crystal, symmetry, system, method, result
MgPb3Sn2Te6, C2/m, at 4 GPa, DFT (PBEsol), volume 29.2 Å3/atom
CuMg2As2O8, P-1, -, DFT (PBEsol), enthalpy of formation -1.70 eV atom⁻¹
CaIn2Se4, I422, -, HSE06 hybrid DFT, theoretical bandgap 2.40 eV
Al2TaC3, P-3m1, biaxially strained by -1% in the (10-10) plane, r2SCAN meta-GGA, lowest zone-center optical phonon frequency (negative if imaginary) 60.49 cm-1
MgCdZnWO6, R3, -, DFT (PBEsol), volume 11.2 Å3/atom
ZnCd2Se3, P3m1, -, r2SCAN meta-GGA, volume 26.7 Å3/atom
CdSc3N, Pm-3m, -, HSE06 hybrid DFT, volume 17.7 Å3/atom
TiMo3S2Se6, P3m1, "-4.5% biaxial strain in the (0001) plane, other dimensions held", rVV10, theoretical bandgap 0.00 eV